First-principles data

Compound  Space group  Functional  Mean atomic volume [A^3/atom]
CeWO4  C2/c  SevenNet-0 (machine-learned potential)  13.5